DFT (r2SCAN) gives the TiSb₂/ZnO(0001) interface an interface energy of -2.51 J/m².